Calculated properties

* GaBP2 (R3m), neutral Cu interstitial, under +1% of biaxial strain in the (0001) plane ({111} on the underlying cubic axes), 28-atom cell: LDA (remark: doubtful) cell spin magnetic moment 0.004 Bohr magnetons, largest atomic spin magnetic moment 0.001 Bohr magnetons
* CaFe2O12Si4 (C2, No. 5), F on the O site (site 5 of 6), 1 out of 24: r2SCAN (remark: not the ground state) cell spin magnetic moment 19 Bohr magnetons, largest atomic spin magnetic moment 3.876 Bohr magnetons
* InGa3Al2Sb6 (P3m1), neutral Ga vacancy (site 2 of 3), 36-atom cell: PBE (remark: doubtful: the moment doesn't fit the electron count, so bands are partly filled on this k-mesh) cell spin magnetic moment 0.628 Bohr magnetons, largest atomic spin magnetic moment 0.201 Bohr magnetons
* rosiaite-type O6Sb2Sr, neutral missing Sb atom, 27-atom supercell: PBEsol+D3 cell spin magnetic moment 5 Bohr magnetons, largest atomic spin magnetic moment 0.695 Bohr magnetons
* AlGaO3 (R32, No. 155), Ge on the Ga site, 12.5% Ge substitution: mBJ cell spin magnetic moment 1 Bohr magnetons, largest atomic spin magnetic moment 0.459 Bohr magnetons
* B2 FeRh (Pm-3m, No. 221), Mn on the Fe site, 6.25% Mn substitution: PBE cell spin magnetic moment 69.06 Bohr magnetons, largest atomic spin magnetic moment 3.747 Bohr magnetons
* F4V, O on the F site (1-fold site) in a sheet, 12.5% O substitution: PW91 cell spin magnetic moment 1 Bohr magnetons, largest atomic spin magnetic moment 0.828 Bohr magnetons
* α-Mg3Sb2, Ag on the Mg site (6-fold site), -1.5% biaxial strain in the (0001) plane, 1/27 doping: HSE06 (remark: doubtful) cell spin magnetic moment 1 Bohr magnetons